First-principles data

Compound; Space group; System; Method; Remark; Result
Mn₆CoNiP₈; Cm; -; PBEsol; -; "mean Ni–neighbor distance (6 nearest neighbors) 2.303 Å; mean Co–neighbor distance (6 nearest neighbors) 2.277 Å"
ordered ScOCl₀.₅Br₀.₅; Pmm2; 2D slab, thickness of 2 layers; HSE06+D3; -; "average nearest-neighbour interatomic distance 2.245 Å; thickness d from the bottommost to the topmost atom 14.35 Å; mean layer spacing 8.691 Å"
HfZr₂C₃(101̄0) slab; P3̄m1; 14.2-Å-thick slab; WC; doubtful: it includes the strain energy of another functional's geometry; specific surface energy 4.00 J m-2
Sc4SbS2; P21/m; B substituting for S, 1 in 8; HSE06; doubtful: it includes the strain energy of another functional's geometry; energy of substitution 2.78 eV
LiMnF₄(110) slab; P2₁/c; 8.5-Å-thick slab; r2SCAN; -; total magnetic moment per atom 0.67 Bohr magnetons per atom
Y8GeP3Te4; R-3m; neutral Te interstitial, 32-atom cell, from the pure elements; PBEsol; -; E_f 2.83 eV
Mg₅VO₆(010) slab; C2/m; 9.0-Å-thick slab; HSE06; doubtful; total magnetic moment per atom 0.21 Bohr magnetons per atom
Pd2In3; P-3m1; (11-20) surface, 6.8 Å film; HSE06; -; workfunction 4.33 eV
K₂SiAs₂; Ibam; Se at the As position, sublattice concentration 1/12; r²SCAN+D3(BJ)-ATM; -; "total spin magnetic moment of the cell 1 Bohr magnetons; maximum local spin moment 0.240 Bohr magnetons"
Ca₂IrPd₃Sn₄; P4̄m2; Mg at the Ca position, sublattice concentration 1/8; r2SCAN; -; "cell parameter a 4.348 Å; cell length c 11.47 Å; mean distance between the dopant and its 16 nearest neighbours 3.447 Å; per-atom volume change ΔV/V_0 -0.833 %"
Al₇As₄Sb₃; Imm2; neutral antisite Al on the Sb sublattice (site 2 of 2), relative to the pure elements, supercell of 28 atoms; MACE-MPA-0 (machine-learned potential); -; E_f 1.65 eV
Sn3F8; P21/c; As substituting for Sn (6-fold site), 1 in 12; r²SCAN+rVV10; -; "cell parameter a 5.032 Å; b-axis lattice constant 5.257 Å; cell length c 13.30 Å; mean distance between the dopant and its 6 nearest neighbours 2.131 Å; per-atom volume change ΔV/V_0 0.065 %"
InSnBi; F-43m; (110) surface, 7.8 Å film; r2SCAN; -; electronic density of states near the Fermi level (within about 0.2 eV) 0.367 states/eV per atom
Tl₅F₃Br₂; C2/m; O at the F position (4-fold site), sublattice concentration 1/9; PBEsol; -; "total spin magnetic moment of the cell 1 Bohr magnetons; maximum local spin moment 0.260 Bohr magnetons"
VAlF₅; Immm; -; PBEsol; -; total magnetic moment per atom 0.43 Bohr magnetons per atom
Hf₃Zr₃GaBi₂; P6̄2m; neutral Zr vacancy defect, 27 atoms per supercell; r2SCAN; -; "average outward displacement of the defect's nearest neighbors -0.035 Å; largest displacement magnitude among host-lattice atoms 0.113 Å"